Simulation summary

HSE06 run on Ti3PdAl2 in Cmmm, (100) surface, 7.6 Å film finished: work function φ = 4.06 eV
r2SCAN run on zinc-blende ZnSe in F-43m, C substituting for Se, 6.25% C (remark: doubtful: the moment doesn't fit the electron count, so bands are partly filled on this k-mesh) finished: net spin magnetic moment per cell = 0.889 μB, maximum spin magnetic moment on a single atom = 0.288 μB
EAM (force field) run on Ag6Cu(11-20) in R-3, 3.7 Å slab finished: specific surface energy = 1.23 J m-2
SevenNet-0 (machine-learned potential) run on TiWNi2Si2 in P2_1/m finished: wavenumber of the lowest-lying optical phonon at the Brillouin zone centre (negative if imaginary) = 71.21 cm^-1
BEEF-vdW run on Sc2Cu2In(100) in P4/mbm, 14.3 Å slab finished: work function φ = 3.58 eV
mTASK run on BaAl2Ti2O8 in P-3, neutral Ti vacancy, 26-atom cell finished: net spin magnetic moment per cell = 4 μB, maximum spin magnetic moment on a single atom = 0.850 μB
r2SCAN+D4 run on Ag2SO3 in P21/c, (001) surface, 14.1 Å film finished: specific surface energy = 0.52 J m-2
r2SCAN+rVV10 run on Ga4Se3S in Pmn2_1, neutral sulfur monovacancy (V_S), 32 atoms per supercell, pure elements as reference finished: formation enthalpy = 3.53 eV